## Ca2(PO4)I [Pbcm], gap: G0W0, wavelength: 589, thickness: 500
an independent-particle absorption spectrum (r2SCAN, shifted to G0W0's gap) results
calculated offset of the absorption edge above Eg: 0.04 eV
RI at 589 nm: 1.82
refractive-index anisotropy at 589 nm: 0.035

## Al1 H6 Mg1 Na1 [No. 146]
r²SCAN results
V/N: 10.5 A^3/atom

## Al6 Ba1 La1 [No. 129]
r²SCAN results
V/N: 23.9 A^3/atom

## PbZrSi2O8 [Pmma]
G0W0 from r2SCAN results
calculated Eg (G0W0): 3.47 eV